DFT results

amorphous Ge23Sb11Te66 | r2SCAN+D3 (remark: a learned potential made the glass) | energy of formation (E_form) 0.038 eV/atom
a-YSiMgOx (Y:Si:Mg = 43:37:20) | r²SCAN (remark: a learned potential made the glass) | energy of formation (E_form) -3.324 eV/atom
amorphous Si17Ge10Se73 | r2SCAN+D3 (remark: a learned potential made the glass) | energy of formation (E_form) -0.249 eV/atom
a-Ge–Sb–Se (19 at.% Ge, 22 at.% Sb and 59 at.% Se) | r2SCAN+D3 (remark: a learned potential made the glass) | energy of formation (E_form) -0.178 eV/atom
a-AlLaSiYOx (Al:La:Si:Y = 68:15:9:8) | r²SCAN (remark: a learned potential made the glass) | energy of formation (E_form) -3.267 eV/atom
a-Ge–Se–S (26 at.% Ge, 37 at.% Se and 37 at.% S) | r2SCAN+D3 (remark: a learned potential made the glass) | energy of formation (E_form) -0.173 eV/atom
a-Ga–Si–Sb–Se (6 at.% Ga, 6 at.% Si, 25 at.% Sb and 63 at.% Se) | r2SCAN+D3 (remark: a learned potential made the glass) | energy of formation (E_form) -0.279 eV/atom
a-Al-Si-La-O-N (cation ratio Al:Si:La = 51:44:5, N/(N+O) = 0.15) | r²SCAN (remark: a learned potential made the glass) | energy of formation (E_form) -2.756 eV/atom
a-SiAlMgOx (Si:Al:Mg = 58:23:19) | r²SCAN (remark: a learned potential made the glass) | energy of formation (E_form) -2.956 eV/atom
amorphous Si57Al43 oxide | r²SCAN (remark: a learned potential made the glass) | energy of formation (E_form) -2.972 eV/atom
a-Si-Mg-O-N (cation ratio Si:Mg = 56:44, N/(N+O) = 0.28) | r²SCAN (remark: a learned potential made the glass) | energy of formation (E_form) -2.356 eV/atom
a-Si-La-O-N (cation ratio Si:La = 81:19, N/(N+O) = 0.29) | r²SCAN (remark: a learned potential made the glass) | energy of formation (E_form) -2.456 eV/atom
a-Si-Sc-O-N (cation ratio Si:Sc = 89:11, N/(N+O) = 0.22) | r²SCAN (remark: a learned potential made the glass) | energy of formation (E_form) -2.488 eV/atom
a-Ga–Ge–S (7 at.% Ga, 16 at.% Ge and 77 at.% S) | r2SCAN+D3 (remark: a learned potential made the glass) | energy of formation (E_form) -0.209 eV/atom
a-Si-Ta-O-N (cation ratio Si:Ta = 70:30, N/(N+O) = 0.19) | r²SCAN (remark: a learned potential made the glass) | energy of formation (E_form) -2.478 eV/atom
a-Si-Ti-O-N (cation ratio Si:Ti = 93:7, N/(N+O) = 0.4) | r²SCAN (remark: a learned potential made the glass) | energy of formation (E_form) -2.066 eV/atom